First-principles data

| formula | symmetry | system | theory | result | experimental value |
|---|---|---|---|---|---|
| BaPd2Sn | Pmmn | - | DFT-PBEsol | atomic volume 25.1 A^3/atom | - |
| LaPtIn | P-62m | (10-11) face | DFT-r2SCAN | surface formation energy 1.12 J m-2 | - |
| CaGe4O9 | C2 | - | DFT-r2SCAN | phononic thermal conductivity κ_ph parallel to the crystallographic a axis at 300 K from the BTE at the r2SCAN level 4.16 W/mK; r2SCAN lattice thermal conductivity κ_L in the b direction at 300 K from the phonon Boltzmann equation 3.13 W/mK; lattice thermal conductivity along the c axis at 300 K (BTE, r2SCAN) 7.72 W/mK; phonon mean free path at 50% cumulative lattice thermal conductivity at 300 K (BTE, r2SCAN) 24.6 nm; directionally averaged lattice thermal conductivity κ_l at 300 K for a monoisotopic composition (Peierls–Boltzmann equation, r2SCAN) 4.80 W/mK; r2SCAN BTE 4ph share of heat-carrying phonon scattering at T = 300 K 5.3 % | - |
| RbMoO(PO4)Cl | P4/nmm | - | r²SCAN+U | density 3.43 g/cm3; ΔE vs. competing phases -14 meV/atom | - |
| BiCo2O6 | P-31m | - | DFT-r2SCAN | bulk modulus 127 GPa | - |
| Mn5Fe5Si6 | Amm2 | (010) surface | DFT-r2SCAN | surface formation energy 2.07 J m-2 | - |
| Mg2CdWO6 | R3 | - | r²SCAN, of the electrons alone, at long wavelengths | refractive index n 2.065; birefringence 0.037 | - |
| B20 MnSi | P213 | - | optB86b-vdW | net spin moment 0.48 Bohr magnetons per atom | saturation moment per atom = 0.2 μB (below Curie temperature) |
| La2ZnFeO6 | R-3 | - | DFT-r2SCAN | calculated smallest valence-to-conduction band separation at the same k-point 0.87 eV | - |
| SrPtIn | Pnma | wavelength: 827, thickness: 10 | r²SCAN, from the optical spectrum | plasma frequency ω_p of the free electrons 3.93 eV | - |
| PrNiP | P63/mmc | - | DFT-r2SCAN | density 6.85 g/cm3; ΔE vs. competing phases 11 meV/atom; DOS(E_F) 0.64 per eV per atom | - |
| GeSiO4 | I-4 | - | DFT-r2SCAN | bulk modulus 28 GPa | - |
| CuAlBr4 | P-42c | - | r²SCAN+rVV10 | density 4.08 g/cm3; ΔE vs. competing phases -13 meV/atom; energy of cohesion 3.26 eV/atom | - |
| Fe8Co2Si | C2/m | - | DFT-r2SCAN | ΔE_f -0.12 eV/atom | - |
| LiPd | P-6m2 | - | DFT-r2SCAN | net spin moment 0.00 Bohr magnetons per atom | - |
| Y5Cd4Al | P4/mmm | - | r²SCAN, from the Fermi surface | mean plasma frequency 3.19 eV | - |
| In5Bi3 | I4/mcm | - | DFT (LDA) | net spin moment 0.00 Bohr magnetons per atom | - |
| Mn2Fe | I4/mmm | - | DFT-r2SCAN | density 7.06 g/cm3; ΔE vs. competing phases 50 meV/atom; energy of cohesion 3.66 eV/atom; DOS(E_F) 0.72 per eV per atom | - |
| ZrSnO4 | Cmmm | - | r²SCANh | calculated electronic band gap 3.79 eV | - |
| Al5As3S3 | Cm | - | DFT-r2SCAN | atomic volume 22.5 A^3/atom | - |
| Pd4Ag3 | Immm | - | revTPSS | density 11.57 g/cm3; DOS(E_F) 0.60 per eV per atom | - |
| Hf3SiO8 | P-43m | - | DFT-r2SCAN | phononic thermal conductivity κ_ph parallel to the crystallographic a axis at 300 K from the BTE at the r2SCAN level 6.40 W/mK; r2SCAN lattice thermal conductivity κ_L in the b direction at 300 K from the phonon Boltzmann equation 6.40 W/mK; lattice thermal conductivity along the c axis at 300 K (BTE, r2SCAN) 6.40 W/mK; phonon mean free path at 50% cumulative lattice thermal conductivity at 300 K (BTE, r2SCAN) 18.6 nm; directionally averaged lattice thermal conductivity κ_l at 300 K for a monoisotopic composition (Peierls–Boltzmann equation, r2SCAN) 6.42 W/mK; r2SCAN BTE 4ph share of heat-carrying phonon scattering at T = 300 K 9.1 % | - |
| MgZn2Se3 | Cc | - | r²SCANh | ΔE_f -1.09 eV/atom | - |
| AuS | C2/m | - | optB86b-vdW | net spin moment 0.00 Bohr magnetons per atom | - |